Simulation summary

H adatom on Mo(110) precovered with 2.9 (CH3)3CN per nm², 1.75 nm² cell
functional: rev-vdW-DF2
shortest bond from adsorbate H to surface Mo: 1.93 Å